At the HSE06 on a learned potential's paths level, Cu vacancy hopping in Cu2SiS3 (space group Cmc2_1) (ion charge: 1, path: the easiest) shows a migration barrier of 0.64 eV.
At the HSE level, Va_B-mediated Y_B diffusion in zincblende BN (-3 charge state) shows a migration barrier for 3D diffusion of 4.87 eV.
According to r²SCAN, Al migration by the interstitial mechanism in Si2N2O (orthorhombic, charge +3) (remark: this method missed its lab check) has a ΔE_m ([0 0 1] direction) of 0.82 eV.
According to HSE, Sb interstitial migration in zincblende AlAs (-1 charge state) (remark: In r2SCAN a form with the displaced host atom further from the guest, or the host further rearranged, lies up to 0.6 eV below the lowest compact form) has an activation energy for 3D migration of 0.74 eV.
At the HSE level, Ar migration by the interstitial mechanism in AlN (space group P63mc) (wurtzite, charge 0) (remark: r2SCAN's barrier changed by +0.46 eV from the smaller supercell to the larger, so it may not be converged in the cell's size) shows a migration energy in the (0 0 1) plane of 1.48 eV.
At the HSE level, Va_O-mediated S_O diffusion in zircon-type HfSiO4 (neutral) (remark: At the highest saddle the closed shell isn't the lowest electronic state; this method missed its lab check) shows an activation energy for 3D migration of 4.29 eV.
According to HSE, Va_La-mediated Sn_La diffusion in hexagonal La2O3 (-2 charge state) has a migration energy in the (0 0 1) plane of 1.41 eV and a highest transition state energy for dopant hopping of 1.41 eV.
At the HSE level, He migration by the interstitial mechanism in Al2O3 (space group R-3c) (corundum, charge 0) shows a migration barrier for 3D diffusion of 2.31 eV.